We ran mBJ on PbGeSn4S4TeSe (Cm) and found that its CBM effective mass is 0.57 m_0.
When In2GaTe2Se (I4mm) is calculated with SevenNet-0 (machine-learned potential), the compression modulus is 30 GPa.
When the (110) surface of Pt8Pd (I4/mmm) (d_slab = 11.7 Å) is calculated with PBEsol, the workfunction is 5.79 eV.
When MnNi3Te2Se2 (Cmm2) is calculated with MS1 (remark: doubtful: it includes the strain energy of another functional's geometry), the excess enthalpy over a mechanical mixture of P-43m MnNi3Se4 and P-43m MnNi3Te4 is 24.08 meV atom⁻¹.
We ran r²SCAN on the (010) surface of YSc5S6 (C2/m) (5.5 Å film) and found that its workfunction is 2.83 eV.
We ran LDA on a sheet of In2SSeTe (Cm) (1 monolayer) (remark: doubtful) and found that its workfunction is 5.19 eV.
We ran r²SCAN on the (100) surface of Ni3Cu2Ga (Cmmm) (d_slab = 7.3 Å) and found that its computed E_g is 0.00 eV.
We ran PBEsol on the point defect Ge_Pt in Cu3Au-type Pt3In (1/24 substitution) and found that its DOS within ~0.4 eV of E_F is 0.505 states/eV per atom.
We ran LDA on the (001) surface of ZnO (Pnma) (10.4 Å film) and found that its ionisation energy is 5.76 eV. Experiment gives ZnO (P63mc) an ionisation energy of 7.3 eV (n-type, depends on adsorbed gases).
When the (010) surface of LaO2 (Amm2) (3.7 Å film) is calculated with HISS, the ionisation energy is 5.32 eV.
We ran r²SCAN on the (11-20) surface of Li6AsSb (P-6m2) (d_slab = 4.5 Å) and found that its ionisation energy is 3.47 eV.
We ran HSE06 on CN (Pnnm) and found that its computed max. energy gap near E_F is 5.225 eV and its computed energy separation between the highest filled and lowest empty states is 5.225 eV.
When the neutral point defect Vac_Pd in HfPd4In3 (I4/mmm) (supercell of 32 atoms) is calculated with r²SCAN, the DOS within ~0.4 eV of E_F is 0.315 states/eV per atom.
When Y6GaBi2 (P31m) is calculated with r²SCAN+SOC, the DOS within ~0.4 eV of E_F is 1.244 states/eV per atom.
We ran TASK on the neutral point defect Al_Ga in MgGaAlO4 (C2/m) (supercell of 42 atoms) and found that its computed max. energy gap near E_F is 5.875 eV and its computed energy separation between the highest filled and lowest empty states is 5.875 eV.
We ran LDA on a neutral Zn vacancy (4-fold site) in La2Cu4Zn3Ga (P-4m2) (30-atom cell, from the pure elements) (remark: doubtful: it includes the strain energy of another functional's geometry) and found that its defect formation energy is 1.28 eV.